DFT results

| crystal | space group | case | functional | remark | result |
|---|---|---|---|---|---|
| TaSbO4 | P-1, triclinic | - | Boltzmann equation in r²SCAN | - | coherence fraction κC/(κP + κC) at 300 K from r2SCAN BTE calculations 30.81 %; ratio of maximum to minimum directional lattice thermal conductivity at 300 K from the Boltzmann transport equation with the r2SCAN functional 1.27; lattice thermal conductivity along the least conductive direction at 300 K (r2SCAN) 1.78 W/(m K); mean phonon Γ/ω at 300 K (r2SCAN BTE) 4.67 %; mean κ_lat at T = 300 K obtained by solving the phonon Boltzmann equation with r2SCAN force constants 2.04 W/(m K) |
| ScHo3O6 | R-3, rhombohedral | - | HSE06 hybrid DFT | - | ω_max(Γ) in HSE06 without LO-TO splitting 649 cm-1; integrated molar absorption coefficient of the strongest IR line at the HSE06 level 2520 km/mol per formula unit; volume-normalized sum of all IR mode intensities calculated with HSE06 59.78 km/mol per Å³; fraction of the total IR intensity in the strongest line (HSE06) 30 %; ν (strongest IR line, HSE06) 338 cm-1 |
| CrSb3P6O24 | R3, rhombohedral | - | r²SCAN+U | - | crystal density 3.71 g cm⁻³; energy relative to the most stable decomposition products -15 meV atom⁻¹ |
| BaHfN2 | P4/nmm | - | r2SCAN meta-GGA | - | r2SCAN-calculated ε_inf 6.52 |
| BeCdSi2P4 | I-4 | - | r2SCAN meta-GGA | - | magnetic moment per atom 0.00 μB per atom |
| AlLiO2 | P4_12_12, tetragonal | (100) surface plane | r2SCAN meta-GGA | - | surface energy γ 1.53 J/m^2 |
| VMg2O3 | I4/mmm, tetragonal | - | r²SCAN+U | - | mean atomic volume 9.6 Å3/atom |
| Sc2GeTe4 | R-3m, rhombohedral | (0001) surface plane | r2SCAN meta-GGA | - | surface energy γ 0.04 J/m^2 |
| CuMg2IrO6 | P21/c | - | r2SCAN meta-GGA | - | mean atomic volume 10.3 Å3/atom |
| Ca4MgSn3 | I4/mcm | - | r²SCAN+rVV10 | - | modulus of rigidity 28 GPa; elastic modulus 67 GPa |
| AgMg3 | P6_3/mmc, hexagonal | - | G₀W₀@r²SCAN | - | hot-electron lifetime at 2 eV (G0W0) 11.4 fs; inelastic mean free path of electrons at 2 eV from one-shot GW 11.5 nm; inelastic mean free path of electrons at 5 eV from one-shot GW 2.1 nm; G0W0 quasiparticle lifetime of holes 2 eV below the Fermi level 6.3 fs; G0W0 hole inelastic mean free path at 2 eV 6.8 nm |
| ZnHf2 | I4/mmm, tetragonal | - | r²SCAN+rVV10 | - | bulk elastic modulus 121 GPa |
| AuPt3 | Pm-3m, cubic | - | r2SCAN meta-GGA | - | crystal density 20.57 g cm⁻³; energy relative to the most stable decomposition products 49 meV atom⁻¹; crystal binding energy relative to isolated atoms 5.07 eV per atom; density of states at the Fermi level 0.85 per eV per atom |
| Ca2Al6O11 | Pnnm | - | PBE0 | - | computed smallest direct gap 6.76 eV; crystal density 3.21 g cm⁻³; energy relative to the most stable decomposition products 19 meV atom⁻¹ |
| W2V2TaSi10 | P6_222, hexagonal | - | r²SCAN, from the optical spectrum | - | Drude plasma frequency 1.86 eV |
| Ba5GeBr4 | I4/m | (110) surface | r2SCAN meta-GGA | - | work function Φ 1.86 eV |
| CuZn2GaS4 | I-42m | - | Boltzmann equation in r²SCAN | - | coherence fraction κC/(κP + κC) at 300 K from r2SCAN BTE calculations 2.00 %; ratio of maximum to minimum directional lattice thermal conductivity at 300 K from the Boltzmann transport equation with the r2SCAN functional 1.04; lattice thermal conductivity along the least conductive direction at 300 K (r2SCAN) 16.0 W/(m K); mean phonon Γ/ω at 300 K (r2SCAN BTE) 2.30 %; mean κ_lat at T = 300 K obtained by solving the phonon Boltzmann equation with r2SCAN force constants 16.14 W/(m K) |
| CdMgO2 | R-3m, rhombohedral | (10-14) surface plane | r2SCAN meta-GGA | - | ionization potential 5.13 eV |
| TiSc2O5 | Cmc2_1, orthorhombic | temperature: 300, mass of: Ti, mass: 16.0 | Boltzmann equation in the hybrid HSE06, with Ti's mass set to 16 | - | proportion of lattice thermal conductivity due to interband phonon tunnelling at 300 K (Boltzmann transport, HSE06, modified mass for one element) 6.09 %; relative contribution of four-phonon processes to the scattering of heat-carrying modes at 300 K, from the HSE06 Boltzmann transport equation with the atomic mass of one element modified 8.8 %; κL-weighted median phonon MFP at 300 K (HSE06 BTE, one element's atomic mass modified) 47.2 nm; HSE06 phonon BTE thermal conductivity in the a direction at 300 K with a modified mass for one atomic species 10.58 W/(m K); κph,b (300 K, HSE06 BTE, modified mass for one atomic species) 8.20 W/(m K); κ_lat,c (300 K, BTE, HSE06, mass substitution on one element) 10.55 W/(m K) |
| Ru2CeSi2 | I4/mmm, tetragonal | - | DFT (PBEsol) | - | net transport spin polarization along the majority-spin direction 0.00 %; plasma frequency anisotropy (ωp,max − ωp,min) 0.53 eV |
| Er2GaSe | Cmcm | - | Boltzmann equation in r²SCAN+rVV10 | without scattering by electrons; metallic, and in good metals electrons carry most of the heat; the lattice part leaves out scattering by electrons, so may be too high | ratio of maximum to minimum directional lattice thermal conductivity at 300 K from the Boltzmann transport equation with the r2SCAN functional 1.68; r2SCAN BTE phonon thermal conductivity κph in the direction of poorest heat conduction at 300 K 6.14 W/(m K); r²SCAN+rVV10 κl,avg at T = 300 K 8.8 W/(m K) |
| LuSeO3F | P-1, triclinic | - | HSE06 hybrid DFT | - | computed energy band gap 5.65 eV |
| Ta2MnZn2O8 | C2/c, monoclinic | - | r²SCAN with the gap of HSE06, with independent particles | - | film extinction coefficient at 248 nm 0.37; film RI at 248 nm 2.24 |
| TaCu2RbSe4 | Ama2, orthorhombic | - | r²SCAN, of the electrons alone, at long wavelengths | - | refractive index anisotropy (Δn) 0.222; n 2.334 |
| Sr3Ge4O12 | Im-3m, cubic | - | r2SCAN meta-GGA | - | bulk elastic modulus 183 GPa |
| MgBi3O6 | R-3, rhombohedral | - | r²SCAN+rVV10 | - | crystal density 8.30 g cm⁻³; energy relative to the most stable decomposition products 114 meV atom⁻¹; crystal binding energy relative to isolated atoms 4.18 eV per atom; density of states at the Fermi level 0.32 per eV per atom |
| delafossite AlCuO2 | R-3m, rhombohedral | - | r2SCAN meta-GGA | - | formation energy per atom -2.30 eV per atom |
| ZrHfO | P2_1/c, monoclinic | - | r2SCAN meta-GGA | - | ρph(300 K) along the best-conducting direction (r2SCAN) 30.80 micro-ohm cm |
| InV3O8 | P1 | - | r²SCAN+U | without LO-TO splitting | highest phonon wavenumber at q = 0 (without LO–TO splitting) 952 cm-1 |
| Zn2CdMgTe4 | I-42m, tetragonal | - | r2SCAN meta-GGA | - | formation energy per atom -0.68 eV per atom |
| MgCa2BaSi2O8 | P-3, trigonal | - | r2SCAN meta-GGA | - | crystal density 4.09 g cm⁻³; energy relative to the most stable decomposition products -8 meV atom⁻¹; crystal binding energy relative to isolated atoms 6.11 eV per atom |
| RbLiSe | P4/nmm | temperature: 300, mass of: Li, mass: 28.0 | Boltzmann equation in the hybrid HSE06, with Li's mass set to 28 | - | ⟨κl⟩ (300 K, BTE, HSE06, one element assigned a different mass) 1.37 W/(m K); κL along the highest-κL direction with one element's mass modified (BTE, HSE06, 300 K) 1.62 W/(m K); lattice thermal conductivity along the least conductive direction at 300 K (BTE, HSE06, atomic mass of one element changed) 0.88 W/(m K); ratio of maximum to minimum directional lattice thermal conductivity at 300 K from the Boltzmann transport equation with HSE06 and a modified atomic mass for one element 1.84; mean lattice thermal conductivity κl at 300 K from HSE06 Boltzmann transport, with all elements monoisotopic and one assigned a different mass 1.39 W/(m K); HSE06-BTE average phonon linewidth normalized by frequency at 300 K with mass substitution on one element 3.19 % |